Computed values

Compound & Case & Method & Remark & Reverse H/D kinetic isotope effect at 125 °C & Reverse H/D kinetic isotope effect at 400 °C \\
\hline
near-interface dangling-bond defect on a C atom bonded to three Si atoms, in SiO$_2$ on the polar (0001)/(000-1) surfaces of 4H-SiC & 0.8 Å into the 4H-SiC from interface 2, the C face, (000-1), of 4H-SiC against SiO2, total charge +1, reaction: C-H → bare C + H on a nearby anion & r2SCAN + harmonic transition-state theory & one path at one site in one model; the products have a lower arrangement; only H's modes are counted; no tunnelling; the same calculation in HSE06 missed its lab check & 4.3 & 2.6 \\